r2SCAN+rVV10 run on Ta2Nb4As3P3 [C2], neutral As-on-Nb antisite (site 3 of 3), 36-atom cell (remark: doubtful: the moment doesn't fit the electron count, so bands are partly filled on this k-mesh) finished: total spin moment per cell = 0.666 Bohr magnetons, maximum atom-resolved spin moment = 0.150 Bohr magnetons
DFT-LDA run on ordered FeTe1.5Se0.5 [#6], substitutional Mn impurity at the Fe site (next to 2 Se and 4 Te), 1-in-8 replacement (remark: doubtful: the moment doesn't fit the electron count, so bands are partly filled on this k-mesh) finished: total spin moment per cell = 1.287 Bohr magnetons, maximum atom-resolved spin moment = 1.886 Bohr magnetons
rVV10 run on CuN3C3H4Cl [#2], neutral Cu on the C site (site 1 of 3), 24-atom simulation cell finished: total spin moment per cell = 1 Bohr magnetons, maximum atom-resolved spin moment = 0.178 Bohr magnetons
PBEsol+SOC run on MnRh2S4 [#141], substitutional Cu impurity at the Mn site, 1-in-4 replacement finished: total spin moment per cell = 4.005 Bohr magnetons, maximum atom-resolved spin moment = 3.894 Bohr magnetons, largest single-atom μ_orb (magnitude) = 0.017 Bohr magnetons
r2SCAN meta-GGA run on Ba2LaTaO6 [R-3], Zr substituting for La, 1 in 4 (remark: doubtful) finished: total spin moment per cell = 0.333 Bohr magnetons, maximum atom-resolved spin moment = 0.062 Bohr magnetons
r2SCAN+rVV10 run on Cu3Ga3SiSe8 [#81], substitutional Mn impurity at the Cu site (site 2 of 2), 1-in-6 replacement (remark: doubtful: the moment doesn't fit the electron count, so bands are partly filled on this k-mesh) finished: total spin moment per cell = 4.222 Bohr magnetons, maximum atom-resolved spin moment = 4.108 Bohr magnetons
r2SCAN+rVV10 run on As2Se3 [#12], substitutional Nb impurity at the As site (3-fold site), 1-in-12 replacement (remark: doubtful) finished: total spin moment per cell = 0.500 Bohr magnetons, maximum atom-resolved spin moment = 0.475 Bohr magnetons
r2SCAN meta-GGA run on CaSnO3 [#62], substitutional Na impurity at the Ca site, 1-in-8 replacement finished: total spin moment per cell = 0.999 Bohr magnetons, maximum atom-resolved spin moment = 0.169 Bohr magnetons
r2SCAN+rVV10 run on double perovskite Ca2FeOsO6 [P21/c], neutral Ca-on-Fe antisite, 40-atom cell (remark: doubtful: the moment doesn't fit the electron count, so bands are partly filled on this k-mesh) finished: total spin moment per cell = 25.78 Bohr magnetons, maximum atom-resolved spin moment = 4.030 Bohr magnetons
PBEsol+SOC run on Yb4Rh7Sb6 [Im-3m], Co substituting for Rh (6-fold site), 1 in 14 (remark: doubtful; 4f moments left out) finished: total spin moment per cell = 1.524 Bohr magnetons
Hartree-Fock run on KInGe2O6 [#15], substitutional P impurity at the O site (site 2 of 3), 1-in-24 replacement finished: total spin moment per cell = 1 Bohr magnetons, maximum atom-resolved spin moment = 0.497 Bohr magnetons
AM05 run on AgHgPS4 [#7], neutral P on the Hg site, 28-atom simulation cell finished: total spin moment per cell = 0.999 Bohr magnetons, maximum atom-resolved spin moment = 0.210 Bohr magnetons
r2SCAN+rVV10 run on CaPb2Br6, S substituting for Br (next to 3 Pb) in a sheet, 1 in 18 finished: total spin moment per cell = 1 Bohr magnetons, maximum atom-resolved spin moment = 0.381 Bohr magnetons
r2SCAN+D3(BJ) run on ordered AgAlS0.5Te1.5 [#5], substitutional As impurity at the S site, 1-in-4 replacement finished: total spin moment per cell = 0.999 Bohr magnetons, maximum atom-resolved spin moment = 0.238 Bohr magnetons
DFT-LDA run on Ca2Bi2Se5 [#164], substitutional As impurity at the Se site (next to 3 Bi), x_As = 5% (remark: doubtful: the moment doesn't fit the electron count, so bands are partly filled on this k-mesh) finished: total spin moment per cell = 0.513 Bohr magnetons, maximum atom-resolved spin moment = 0.141 Bohr magnetons
HLE16 run on Ba2LaNbO6 [#12], substitutional Pb impurity at the Nb site, 1-in-4 replacement finished: total spin moment per cell = 1.011 Bohr magnetons, maximum atom-resolved spin moment = 0.094 Bohr magnetons